Calculations on AlNbRh2 (P4/mmm, No. 123) with DFT (r2SCAN) yield an incompressibility of 228 GPa.
Calculations on Sc3Ga2 (P-3m1) with DFT (r2SCAN) yield a magnetic moment per atom of 0.00 Bohr magnetons per atom.
Calculations on VNb4N6 (P-6c2, No. 188) (double counting: fixed, bands: pbesol, kelvin: 300) with PBEsol+DMFT at 300 K with a fixed double counting, paramagnetic yield a gap in the paramagnetic DMFT spectral function of 0.0 eV, a mass renormalisation factor within DMFT of 2.25, a Sommerfeld constant per formula unit calculated within DMFT of 38.7 mJ/(mol K²), a largest PM-state long-lived site magnetic moment along one axis calculated with DMFT of 0.85 μB and a max. local √⟨m_z²⟩ (DMFT) of 1.88 μB.
Calculations on LiAl(CO3)2·10H2O (P-1, No. 2) with r2SCAN+rVV10 yield a magnetic moment per atom of 0.00 Bohr magnetons per atom.